- Pt4Ag3Sn [I4/mmm], -1.2% biaxial strain in the (110) plane: DFT-PBEsol (remark: doubtful: the k-mesh, or the interpolation on it, may be too coarse) N(E) within ~0.2 eV of E<sub>F</sub> 0.340 states/eV per atom
- In<sub>2</sub>Au<sub>3</sub> [Fddd, orthorhombic]: LDA (VWN) N(E) within ~0.2 eV of E<sub>F</sub> 0.308 states/eV per atom
- AuCo<sub>3</sub>Ca<sub>2</sub> [R-3m, rhombohedral]: HSEsol N(E) within ~0.2 eV of E<sub>F</sub> 0.184 states/eV per atom, degree of spin polarisation around E<sub>F</sub> 22.12 %, maximum site-projected spin moment 1.880 Bohr magnetons
- Sc5Pt4Ga [P4/mmm]: DFT (r2SCAN) (remark: doubtful) N(E) within ~0.2 eV of E<sub>F</sub> 0.504 states/eV per atom
- RhNi7 [Fm-3m], -2.4% biaxial strain in the (001) plane: v2-sregTM N(E) within ~0.2 eV of E<sub>F</sub> 1.327 states/eV per atom, degree of spin polarisation around E<sub>F</sub> -66.97 %, maximum site-projected spin moment 0.807 Bohr magnetons
- Ti3Sn [Pmmn], +1% uniaxial strain along [001]: vdW-DF2 N(E) within ~0.2 eV of E<sub>F</sub> 1.162 states/eV per atom
- IrTiY<sub>2</sub>Si<sub>2</sub> [P-4m2, tetragonal], keeping the Y<sub>2</sub>TiCoSi<sub>2</sub> lattice: DFT-PBEsol N(E) within ~0.2 eV of E<sub>F</sub> 1.053 states/eV per atom
- SnAl<sub>2</sub>BaO<sub>6</sub> [P4/mmm, tetragonal], at a pressure of 8 GPa: DFT (r2SCAN) N(E) within ~0.2 eV of E<sub>F</sub> 0.096 states/eV per atom
- MnCo2Al [Fm-3m]: DFT (LDA) N(E) within ~0.2 eV of E<sub>F</sub> 0.531 states/eV per atom, ⟨v<sub>F</sub>⟩ 1.486 10⁵ m/s, degree of spin polarisation around E<sub>F</sub> 88.57 %, maximum site-projected spin moment 2.467 Bohr magnetons, MAE (positive for easy axis) 0.000 meV/atom, uniaxial magnetocrystalline anisotropy constant K<sub>u</sub> (positive for easy axis) 0.000 MJ/m³
- Zn<sub>2</sub>Au<sub>2</sub>LaCd [P-3m1, trigonal]: DFT-PBEsol N(E) within ~0.2 eV of E<sub>F</sub> 0.541 states/eV per atom
- In4SbSe3 [I4/mmm], +0.5% biaxial strain in the (001) plane: MS-PBEl N(E) within ~0.2 eV of E<sub>F</sub> 0.361 states/eV per atom
- molybdenum, +2.4% axial strain in the [001] direction: WC N(E) within ~0.2 eV of E<sub>F</sub> 0.640 states/eV per atom, ⟨v<sub>F</sub>⟩ 7.721 10⁵ m/s